Simulation summary

Q: What does r²SCAN+rVV10 give for the etch step CH2F2(g) → CH2F (on 1 N) + F (on 1 Si), with the surface's N-Si parted (CH2F2 breaking its C-F bond) on uncovered (10$\bar{1}$0) surface of beta-phase Si$_3$N$_4$ (simulation box with 1.32 nm² in-plane area) (remark: charges from the smooth valence density)?
A: The Bader charge of the reacting N atom at the transition state is -2.31 e, the Bader charge of the reacting Si atom at the transition state is 3.13 e, the Bader charge of the reacting C atom at the transition state is 0.79 e and the Bader charge of the reacting F atom at the transition state is -0.74 e.